DFT results

r²SCAN run on GeO2 (I4/m), Ag in an interstitial position finished: volume that one added Ag atom takes up = 7.6 Å³, change of the cell's net moment with one Ag atom added = 0.00 μB
r2SCAN+rVV10 run on ordered In2Se1.5S1.5 (I-4m2), Ag in an interstitial position finished: volume that one added Ag atom takes up = 3.5 Å³, change of the cell's net moment with one Ag atom added = 0.00 μB
r²SCAN run on Mg22SnTe24 (Pmm2), Ag in an interstitial position finished: volume that one added Ag atom takes up = 19.8 Å³, change of the cell's net moment with one Ag atom added = 0.00 μB
r²SCAN run on AlMo(PO4)3 (R-3), interstitial Ag finished: volume that one added Ag atom takes up = 9.7 Å³, change of the cell's net moment with one Ag atom added = 0.99 μB
r2SCAN+rVV10 run on Mg3In2SnTe8 (P-4), interstitial Ag finished: volume that one added Ag atom takes up = 14.6 Å³, change of the cell's net moment with one Ag atom added = 0.00 μB
r²SCAN run on LuTa3O9 (P21/m), Ag in an interstitial position finished: volume that one added Ag atom takes up = 13.9 Å³, change of the cell's net moment with one Ag atom added = 0.78 μB
r²SCAN run on LaLu3Cr6O24 (P-1), Ag in an interstitial position finished: volume that one added Ag atom takes up = 2.4 Å³, change of the cell's net moment with one Ag atom added = 0.73 μB
r2SCAN+rVV10 run on Li3AsSe4 (I-42m), Ag in an interstitial position (remark: with one Li atom pushed out of its site) finished: volume that one added Ag atom takes up = 21.6 Å³
r2SCAN+rVV10 run on Mg6TiSe8 (Fm-3m), Ag in an interstitial position finished: volume that one added Ag atom takes up = 6.6 Å³, change of the cell's net moment with one Ag atom added = 1 μB
r2SCAN+rVV10 run on Mg6GeSe8 (Fm-3m), Ag in an interstitial position finished: volume that one added Ag atom takes up = 4.2 Å³, change of the cell's net moment with one Ag atom added = 0.00 μB
r2SCAN+rVV10 run on Cd14GeTe16 (Pmm2), Ag in an interstitial position finished: volume that one added Ag atom takes up = 32.6 Å³, change of the cell's net moment with one Ag atom added = 0.00 μB
r2SCAN+rVV10 run on Hg2ScIn3Sn2S12 (Imm2), Ag in an interstitial position finished: volume that one added Ag atom takes up = 9.4 Å³, change of the cell's net moment with one Ag atom added = 0.00 μB